First-principles data

* SrCuGe (P63/mmc), neutral Sr interstitial, 24-atom cell, from the pure elements: hybrid DFT (HSE06) (remark: doubtful: it includes the strain energy of another functional's geometry) defect formation energy 3.0 eV
* stannite Cu2ZnGeS4, tellurium-on-copper substitution, on 1 of 8 sublattice sites: DFT (r2SCAN) lattice parameter a 5.325 Å, c 10.86 Å, ⟨dNN⟩ (dopant site, 4-fold coordination) 2.745 Å, ΔV_atom/V_atom 3.844 %